Simulation summary

Within PBE, ZnCdS2 (No. 59) (4/4 SL) is found to have a DOS near E_F (about ±0.4 eV) of 0.090 states/eV per atom.
HfTiSiGe (No. 47) (1/1 SL) was studied in PBEsol, where its DOS near E_F (about ±0.4 eV) equals 0.566 states/eV per atom.
ZrWSSe3 (P3m1) (4 + 4 superlattice) was studied in rVV10, where its DOS near E_F (about ±0.4 eV) equals 0.217 states/eV per atom.
Within PBEsol, Ta2VN3 (No. 174) (remark: doubtful) is found to have a DOS near E_F (about ±0.4 eV) of 0.205 states/eV per atom.
hcp Ir was studied in SCAN, where its DOS near E_F (about ±0.4 eV) equals 1.080 states/eV per atom.
Experimentally, FeTe (P4/nmm) has an ordered moment of 2 μB (for Fe, approximate, slightly off-stoichiometric). hexagonal FeTe (No. 194) was studied in PBE, where its DOS near E_F (about ±0.4 eV) equals 0.871 states/eV per atom, its spin polarisation of the electronic states near the Fermi level equals -16.99 % and its largest atomic spin magnetic moment equals 1.498 Bohr magnetons.
Within r²SCAN, MnFeCo4Ni2 (No. 156) (2/2 SL) is found to have a DOS near E_F (about ±0.4 eV) of 0.748 states/eV per atom, a spin polarisation of the electronic states near the Fermi level of -54.75 % and a largest atomic spin magnetic moment of 3.077 Bohr magnetons.
Within LDA, CoCu (P-3m1) is found to have a DOS near E_F (about ±0.4 eV) of 0.650 states/eV per atom, a spin polarisation of the electronic states near the Fermi level of -50.19 % and a largest atomic spin magnetic moment of 1.665 Bohr magnetons.
Hf4CN (No. 65) (1/1 SL) was studied in r²SCAN, where its DOS near E_F (about ±0.4 eV) equals 0.422 states/eV per atom.
Within LDA, Ta3Ti (No. 65) is found to have a DOS near E_F (about ±0.4 eV) of 1.559 states/eV per atom.
Within LDA, FeCoPdPtB4 (No. 1) (2/2 SL) is found to have a DOS near E_F (about ±0.4 eV) of 0.308 states/eV per atom.
α-NiS was studied in RPBE, where its DOS near E_F (about ±0.4 eV) equals 0.807 states/eV per atom.
Within PBEsol, ZrAlFe4 (No. 216) (1/1 SL) is found to have a DOS near E_F (about ±0.4 eV) of 0.790 states/eV per atom, a spin polarisation of the electronic states near the Fermi level of -3.27 % and a largest atomic spin magnetic moment of 1.585 Bohr magnetons.
Within r²SCAN, Nb4CNO2 (No. 166) (1/1 SL) is found to have a DOS near E_F (about ±0.4 eV) of 0.393 states/eV per atom.
Ni4PtGeSi2 (No. 25) (1/1 SL) was studied in PBE (remark: doubtful: the average over energy may be far from the value at the Fermi level itself, and can even change the other way), where its DOS near E_F (about ±0.4 eV) equals 0.602 states/eV per atom.
Within RPBE, Fe2CuPtNi4 (No. 10) (2/2 SL) is found to have a DOS near E_F (about ±0.4 eV) of 1.018 states/eV per atom, a spin polarisation of the electronic states near the Fermi level of -63.31 % and a largest atomic spin magnetic moment of 2.949 Bohr magnetons.
PdBrCl (R-3m) (2 + 2 superlattice) was studied in rev-vdW-DF2 (remark: doubtful), where its DOS near E_F (about ±0.4 eV) equals 1.434 states/eV per atom.
Within PBE, Hf3ZrSiCN2 (No. 1) (2/2 SL) is found to have a DOS near E_F (about ±0.4 eV) of 0.304 states/eV per atom.
Within PBE+D3(BJ), Sn2S2SeTe (No. 156) is found to have a DOS near E_F (about ±0.4 eV) of 0.260 states/eV per atom.
Hf2Zr2CN3 (Cm) (4 + 4 superlattice) was studied in PBE, where its DOS near E_F (about ±0.4 eV) equals 0.278 states/eV per atom.
Within LAK, Hf3CN (No. 155) is found to have a DOS near E_F (about ±0.4 eV) of 0.513 states/eV per atom.
hcp Pd was studied in MS2, where its DOS near E_F (about ±0.4 eV) equals 1.726 states/eV per atom.
Sc2In (No. 194) was studied in LAK (remark: doubtful), where its DOS near E_F (about ±0.4 eV) equals 1.001 states/eV per atom.
Within LDA, HfBiZn (No. 59) (2/2 SL) is found to have a DOS near E_F (about ±0.4 eV) of 0.521 states/eV per atom.
Pb4MnFeSe4Te2 (No. 156) (2/2 SL) was studied in PBEsol, where its DOS near E_F (about ±0.4 eV) equals 0.455 states/eV per atom, its spin polarisation of the electronic states near the Fermi level equals -39.53 % and its largest atomic spin magnetic moment equals 4.208 Bohr magnetons.
NbReP2 (No. 25) was studied in PBEsol, where its DOS near E_F (about ±0.4 eV) equals 0.484 states/eV per atom.
Within PBEsol, Si3CSn2 (No. 8) is found to have a DOS near E_F (about ±0.4 eV) of 0.388 states/eV per atom.
Y2Fe2CuNi6Pt (No. 187) (2/2 SL) was studied in PBEsol, where its DOS near E_F (about ±0.4 eV) equals 0.967 states/eV per atom, its spin polarisation of the electronic states near the Fermi level equals -42.41 % and its largest atomic spin magnetic moment equals 2.620 Bohr magnetons.
Within rSCAN, A15 V3Si (No. 223) (remark: doubtful) is found to have a DOS near E_F (about ±0.4 eV) of 1.098 states/eV per atom.
Within PBE, A15 Mo3Ir is found to have a DOS near E_F (about ±0.4 eV) of 1.138 states/eV per atom.
Pt2NiPdGe4 (Pm) (1 + 1 superlattice) was studied in optB88-vdW, where its DOS near E_F (about ±0.4 eV) equals 0.333 states/eV per atom.
LaGe2 (No. 191) was studied in PBE, where its DOS near E_F (about ±0.4 eV) equals 0.611 states/eV per atom.